Calculated properties

Formula, Symmetry, System, Theory, Remark, Result, experiment
YScMnNiIr, P21/c, -, DFT (r2SCAN), -, cell volume per atom 18 Å^3/atom, -
ErFeC, P42/mmc, (001) surface, DFT (r2SCAN), -, surface energy per unit area 2.1 J/m², -
HfSi3, I4/mmm, -, DFT (r2SCAN), -, cell volume per atom 17 Å^3/atom, -
Zr3Mo2Co2Si2, #166, -, DFT (r2SCAN), the magnetic order is undecided, net magnetic moment μ 0.0 μ_B/atom, -
Sn3Si, #2, -, DFT (r2SCAN), -, cell volume per atom 31 Å^3/atom, -
MnPdGa, #194, -, DFT (r2SCAN), -, shear modulus G 48 GPa; tensile modulus 129 GPa, -
BaNi2HfO6, #12, -, r2SCAN+U, -, formation energy -2.3 eV atom⁻¹, -
Mg2InC, Cm, -, DFT (r2SCAN), -, cell volume per atom 19 Å^3/atom, -
L12-ordered CoPd3, -, "double counting: fixed, kelvin: 600", PBEsol+DMFT at 600 K with a fixed double counting, -, "minimum of the magnetic-ion character at the VBM and at the CBM (DMFT, 0 if gapless or if the gap is set by a wide band) 0.00 %", -
GaRuNbO6, #149, -, DFT (r2SCAN), -, volumetric mass density 6.27 g/cm3; formation energy ΔE_cp relative to the most competing phases 176 meV atom⁻¹; atomisation energy per atom 5.56 eV atom⁻¹, -
MnVO3-I, -, -, r2SCAN+U, -, magnetisation μ_0M 0.00 T; energy of the lowest non-ferromagnetic order relative to the ferromagnetic state -4 meV per magnetic atom, -
(110) Mn2Al3 surface, #213, -, DFT (r2SCAN), -, surface energy per unit area 1.5 J/m², -
CuZn9O10, #1, -, DFT (r2SCAN), -, cell volume per atom 12 Å^3/atom, -
(110) NaVS2 surface, #122, -, DFT (r2SCAN), -, surface energy per unit area 0.5 J/m², -
Co5Al2Te3, #129, -, r2SCAN+rVV10, -, largest atomic magnetic moment 1.63 Bohr magnetons; magnetisation μ_0M 0.00 T; magnitude of the spin polarization at the Fermi level 0.00 %; energy of the lowest non-ferromagnetic order relative to the ferromagnetic state -46 meV per magnetic atom, -
Zn4As2Se, #123, -, r2SCAN+rVV10, -, cell volume per atom 24 Å^3/atom, -
CsCr2F6, #74, -, DFT (r2SCAN), -, formation energy -3.0 eV atom⁻¹, -
Ni5B3, #63, -, DFT (r2SCAN), -, volumetric mass density 7.92 g/cm3; formation energy ΔE_cp relative to the most competing phases 6 meV atom⁻¹; atomisation energy per atom 5.51 eV atom⁻¹; N(E_F) 0.35 per eV per atom, -
In2S3, P3m1, no spin, r2SCAN+rVV10, -, volumetric mass density 4.51 g/cm3; atomisation energy per atom 3.65 eV atom⁻¹, "In2S3 (I41/amd): cohesive energy = 3.45 eV per atom (heats of formation); In2S3 (β, I41/amd): density = 4.63 g/cm³ (300 K)"
YPO4, #189, -, DFT (r2SCAN), -, net magnetic moment μ 0.0 μ_B/atom, -
Ca2Sn, #129, -, DFT (r2SCAN), -, formation energy -0.7 eV atom⁻¹, -
MnZrGeN3, #186, -, DFT (r2SCAN), -, largest atomic magnetic moment 3.56 Bohr magnetons; magnetisation μ_0M 0.00 T; magnitude of the spin polarization at the Fermi level 0.00 %; energy of the lowest non-ferromagnetic order relative to the ferromagnetic state -67 meV per magnetic atom, -
(111) LiHfNiAl surface, #216, spin-unpolarized, DFT (r2SCAN), may be polar, surface energy per unit area 1.8 J/m², -
Tl2Cd3Te4, #164, -, r2SCAN+rVV10, -, net magnetic moment μ 0.0 μ_B/atom, -